Calculated properties

Calculations on a Si dangling bond back-bonded to three C atoms near the interface of SiO2 on the polar (0001) and (000-1) faces of 4H-SiC (0.8 Å into the 4H-SiC from interface 1, the Si face, (0001), of 4H-SiC against SiO2, total charge 0, reaction: Si• + H2S → Si-SH + H) with r2SCAN meta-GGA (remark: one path at one site in one model; the end is hardly a minimum; more than one step, with one saddle converged; only H's modes are counted; not checked against measurements) yield a change in forward barrier height due to zero-point energy, for hydrogen of -0.208 eV, a forward-barrier shift from zero-point motion with deuterium of -0.147 eV, a ZPVE correction to the reverse reaction barrier with H of -0.008 eV, a ΔZPE of the reverse barrier with deuterium of -0.005 eV, a zero-point energy contribution to ΔE of reaction, with hydrogen of -0.201 eV and a ZPE(final state) − ZPE(initial state), D isotope of -0.142 eV.

Calculations on the reaction Cu(P(CH3)3)(Cp)* + O* → Cu(cyclo[CCHCHCHCH])(P(CH3)3)* + OH* on Cu(111) with rev-vdW-DF2 yield a ZPE correction to Ea,fwd of -0.14 eV.

With r2SCAN meta-GGA, we obtain for a threefold-coordinated Si atom with one dangling bond and three Si neighbours, near the interface between SiO2 and Si(001) (model no. 3) (0.8 Å into the Si from interface 2, total charge 0, reaction: Si• + HF → Si-F + H) (remark: one path at one site in one model; the released atom ends up bonded, not free; the products have a lower arrangement; only H's modes are counted; not checked against measurements) a change in forward barrier height due to zero-point energy, for hydrogen of -0.183 eV, a forward-barrier shift from zero-point motion with deuterium of -0.129 eV, a ZPVE correction to the reverse reaction barrier with H of -0.064 eV, a ΔZPE of the reverse barrier with deuterium of -0.045 eV, a zero-point energy contribution to ΔE of reaction, with hydrogen of -0.119 eV and a ZPE(final state) − ZPE(initial state), D isotope of -0.084 eV.

With r2SCAN meta-GGA, we obtain for a Ge dangling bond (backed by three Ge) near the interface of Al2O3 on Ge(001) (0.7 Å into the Ge from interface 1, the upper (001) face of Ge against Al2O3, total charge 0, reaction: Ge• + NH3 → Ge-NH2 + H) (remark: one path at one site in one model; the bonds that change differ from those named; the released atom ends up bonded, not free; a carrier stays in the bands, so the reacting atoms have another charge; only H's modes are counted, with one too many at the saddle; not checked against measurements) a change in forward barrier height due to zero-point energy, for hydrogen of -0.041 eV, a forward-barrier shift from zero-point motion with deuterium of -0.029 eV, a ZPVE correction to the reverse reaction barrier with H of -0.007 eV, a ΔZPE of the reverse barrier with deuterium of -0.005 eV, a zero-point energy contribution to ΔE of reaction, with hydrogen of -0.034 eV and a ZPE(final state) − ZPE(initial state), D isotope of -0.024 eV.

Calculations on O vacancy near the amorphous Al2O3/amorphous SiO2 interface (0.9 Å into the amorphous SiO2 from interface 1, total charge 0, reaction: Si-Si + HF → Si-F + H-Si) with r2SCAN meta-GGA (remark: one path at one site in one model; only H's modes are counted; not checked against measurements) yield a change in forward barrier height due to zero-point energy, for hydrogen of -0.144 eV, a forward-barrier shift from zero-point motion with deuterium of -0.102 eV, a ZPVE correction to the reverse reaction barrier with H of -0.105 eV, a ΔZPE of the reverse barrier with deuterium of -0.074 eV, a zero-point energy contribution to ΔE of reaction, with hydrogen of -0.039 eV and a ZPE(final state) − ZPE(initial state), D isotope of -0.027 eV.

With r2SCAN meta-GGA, we obtain for an intact Si–O bond close to the interface between amorphous HfO2 and the amorphous SiO2 beneath it (model 2) (0.7 Å into the amorphous SiO2 from interface 1, total charge 0, reaction: Si-O + H2 → Si-H + H-O) (remark: one path at one site in one model; an end point may not be fully relaxed; may include a change elsewhere in the stack; only H's modes are counted; not checked against measurements) a change in forward barrier height due to zero-point energy, for hydrogen of 0.123 eV, a forward-barrier shift from zero-point motion with deuterium of 0.087 eV, a ZPVE correction to the reverse reaction barrier with H of -0.110 eV, a ΔZPE of the reverse barrier with deuterium of -0.078 eV, a zero-point energy contribution to ΔE of reaction, with hydrogen of 0.233 eV and a ZPE(final state) − ZPE(initial state), D isotope of 0.165 eV.

Calculations on a near-interface Ga dangling bond with three As back-bonds at Al2O3/In0.5Ga0.5As(110) (0.8 Å into the In0.5Ga0.5As from interface 2, the lower (110) face of In0.5Ga0.5As against Al2O3, total charge 0, reaction: Ga-H → bare Ga + H in a nearby bond) with r2SCAN meta-GGA (remark: one path at one site in one model; the bonds that change differ from those named; the products have a lower arrangement; only H's modes are counted; not checked against measurements) yield a change in forward barrier height due to zero-point energy, for hydrogen of -0.052 eV, a forward-barrier shift from zero-point motion with deuterium of -0.037 eV, a ZPVE correction to the reverse reaction barrier with H of -0.060 eV, a ΔZPE of the reverse barrier with deuterium of -0.043 eV, a zero-point energy contribution to ΔE of reaction, with hydrogen of 0.008 eV and a ZPE(final state) − ZPE(initial state), D isotope of 0.006 eV.

With r2SCAN meta-GGA, we obtain for the oxygen vacancy near the interface between amorphous Al2O3 and ZnO(11-20) (3.8 Å into the ZnO from interface 1, total charge +2, reaction: H in the O vacancy + H on a nearby anion → the vacancy + H2) (remark: one path at one site in one model; only H's modes are counted; not checked against measurements) a change in forward barrier height due to zero-point energy, for hydrogen of -0.130 eV, a forward-barrier shift from zero-point motion with deuterium of -0.092 eV, a ZPVE correction to the reverse reaction barrier with H of -0.023 eV, a ΔZPE of the reverse barrier with deuterium of -0.016 eV, a zero-point energy contribution to ΔE of reaction, with hydrogen of -0.107 eV and a ZPE(final state) − ZPE(initial state), D isotope of -0.075 eV.